DFT results

BiSb<sub>3</sub>SeTe<sub>5</sub> in Cm, #8, neutral antimony vacancy (site 3 of 3), 30-atom cell, from the pure elements; r2SCAN+D3(BJ) (remark: doubtful: it includes the strain energy of another functional's geometry); defect formation enthalpy ΔH<sub>f</sub>: 1.89 eV
LaRhGe<sub>3</sub> in Fmm2, #42, neutral germanium vacancy (5-fold site), under +1.2% of biaxial strain in the (110) plane (on the ordered crystal's own axes), 25-atom cell, from the pure elements; optB88-vdW (remark: doubtful: it includes the strain energy of another functional's geometry); defect formation enthalpy ΔH<sub>f</sub>: 1.12 eV
Hf<sub>2</sub>CN in R-3m, #166, zirconium at the hafnium position (next to 3 C and 3 N), 25% Zr; LAK; mean density of states in a window of roughly ±0.4 eV centred on E<sub>F</sub>: 0.218 states/eV per atom
wurtzite boron nitride, (11-20) face, 7.6 Å film; non-SCC DFTB+LJ (tight binding); γ<sub>surf</sub>: 1.46 J/m^2
O3-type sodium chromium disulfide in R-3m, #166, (11-20) face, 5.3 Å film; r²SCAN; mean NN distance: 2.412 Å; extent of the slab's atomic coordinates along the surface normal: 4.184 Å; shortest interatomic distance: 2.244 Å
BiSbSe2Te in R-3m, sheet, 2 layers; PBE+D3(BJ); cleavage energy: 0.43 J/m^2
Mg<sub>5</sub>In in P-62m, #189, silicon at the indium position, 1 in 6; r²SCAN; lattice constant a: 5.476 Å; c: 5.097 Å; avg. dopant–NN distance (12 neighbors): 3.093 Å; change in cell volume per atom: -1.340 %
Nb<sub>2</sub>WMoSe<sub>8</sub> in Pmm2, #25, neutral selenium vacancy (next to 2 Mo and 1 Nb), 24-atom cell, from the pure elements; PBE+D3(BJ); defect formation enthalpy ΔH<sub>f</sub>: 3.02 eV